Calculated properties

| Crystal | Case | Theory | Remark | Result |
|---|---|---|---|---|
| SiO2(101) (α-cristobalite, single SiOH: 4.9 nm⁻²) | O atom (in C4H12NO3Si; bonded to O and C) of the adsorbed product of the step O-SiMe2(NMe2)* + O3 → O-SiMe(NMe2)(OOOMe)* (earlier: SiMe2(NMe2)2 binds at O-H and loses NMe2 as HNMe2), coverage 0.61 per nm² | r2SCAN ΔSCF on r2SCAN+rVV10 geometries | its lab check passed, but had no case like this; the product may have lower forms | O 1s core-level shift excluding final-state screening, relative to the same line of the substrate 1.70 eV |
| hydroxylated hexagonal La2O3(0001), with 10.0 OH per nm² | surface O atom (bonded to 2 H and La; donating 2 H bonds to O; 0.5 Å above the adsorbate-free surface's top heavy atom) beside reacted acetylacetone (enol) (split into C5H7O2 (on La) and H (on O)), coverage 0.83 per nm² | r2SCAN ΔSCF on r2SCAN+rVV10 geometries | its lab check passed, but had no case like this; one of several forms of this termination; the surface is metastable, as it has a lower form; the substrate's O line converged slowly; other products may be lower | O 1s core-level shift excluding final-state screening, relative to the same line of the substrate 2.21 eV |
| amorphous Al2O3 on amorphous InGaZn4O7 | O atom (bonded to 1 H at 0.97 Å, 2 Al at 1.90 to 1.92 Å and 1 Zn at 2.22 Å; bonded to the added H; 0.4 Å into the amorphous Al2O3 from the interface) at N on O's site with added H (charge +5; spin moment 1 μB; 1.1 Å into the amorphous InGaZn4O7 from the interface) in a stack | PBEsol ΔSCF on HSE06 geometries | atoms' shifts narrowly missed their lab check; one small model of the interface; includes a wider rearrangement of the stack; atoms move off their sites | O 1s core-level shift in the initial-state approximation, with respect to the same atom in the absence of the defect 1.82 eV; ΔEB^final(O 1s), screening term only, vs. the same atom without the defect 0.66 eV |
| bixbyite-phase In2O3(111) after hydroxylation, with 3.4 OH/nm² in bridging positions | O atom (in HO2; bonded to O, and to 2 In of the surface) of the adsorbed product of the step OH* + H2O2 → OOH* + H2O, coverage 0.56 per nm² | r2SCAN ΔSCF on r2SCAN+rVV10 geometries | the product may have lower forms | O 1s core-level shift excluding final-state screening, relative to the same line of the substrate 1.70 eV |
| β-Si3N4(10-10) with 4.5 NH2 and 4.5 NH per nm² | O atom (bonded to Si of the surface; accepting 2 H bonds from N) of reacted O2 (split into O (on Si) and H2NO (with NH2 from the slab, with no bond to the surface)), coverage 0.76 per nm² | r2SCAN ΔSCF on r2SCAN+rVV10 geometries | not checked against measurements; other products may be lower | initial-state part of BE(O 1s) − BE(1s of O bonded to 2 H in H2O gas) -1.63 eV |
| NH-terminated TiN(111) (1 ML of NH on the sites of the next N layer) | O atom (bonded to C and Al; accepting an H bond from N) of intact adsorbed AlMe2(OiPr), coverage 1.08 per nm² | r2SCAN ΔSCF on r2SCAN+rVV10 geometries | not checked against measurements; an idealized termination | initial-state part of the O 1s shift (relative to O bonded to C and Al in gaseous AlMe2(OiPr), after adding the adsorbate-free surface's work function) -1.49 eV |
| bare In0.5Ga0.5As(110) | O atom (bonded to C) of intact adsorbed CO, coverage 0.69 per nm² | r2SCAN ΔSCF on r2SCAN+rVV10 geometries | not checked against measurements; the alloy is an ordered stand-in | O 1s CLS in the initial-state approximation, relative to O bonded to C in isolated CO molecules 1.02 eV |
| hydroxylated monoclinic HfO2(-111), with 2.3 terminal OH and 2.3 bridging OH per nm² | O atom (bonded to C and Si) of intact adsorbed (3-aminopropyl)triethoxysilane, coverage 0.76 per nm² | r2SCAN ΔSCF on r2SCAN+rVV10 geometries | not checked against measurements; partly dissociated, with a bond stretched by over 18%; a bond of the surface opens | initial-state part of the O 1s shift (relative to O bonded to C and Si in gaseous APTES) 0.37 eV |
| hydroxylated (001) surface of anatase TiO2 with 4.7 terminal OH groups per nm² | O atom (bonded to Mo) of intact adsorbed MoOCl4, coverage 0.78 per nm² | r2SCAN ΔSCF on r2SCAN+rVV10 geometries | its lab check passed, but had no case like this; the real surface's full reconstruction is left out | O 1s core-level shift excluding final-state screening, relative to the same line of the substrate 1.73 eV |
| Si4O5N2 on Si(001) | O atom (bonded to 2 Si at 1.64 Å with an angle of 166°; 2.2 Å from the defect's centre; 0.4 Å into the amorphous Si4O5N2 from the interface) at an N vacancy (charge 0; spin moment 1 μB; 0.4 Å into the amorphous Si4O5N2 from the interface) in a stack | PBEsol ΔSCF on HSE06 geometries | atoms' shifts narrowly missed their lab check; one small model of the interface | initial-state part of ΔEB(O 1s) w.r.t. the mean EB of interior sites in amorphous Si4O5N2 with the defect absent 0.24 eV; final-state contribution to the O 1s core-level shift relative to the mean line inside defect-free amorphous Si4O5N2 -0.91 eV |
| MgO with a hydroxylated (111) face carrying bridging OH at an areal density of 13.1 nm⁻² | O atom (in C5H5MgO3; bonded to C and O; one of 2 alike) of the adsorbed product of the step O-Mg(C5H5)* + O3 → O-Mg(C5H5O3)* (earlier: MgCp2 binds at O-H and loses Cp as CpH), coverage 1.09 per nm² | r2SCAN ΔSCF on r2SCAN+rVV10 geometries | its lab check passed, but had no case like this; the product may have lower forms | O 1s core-level shift excluding final-state screening, relative to the same line of the substrate 3.77 eV |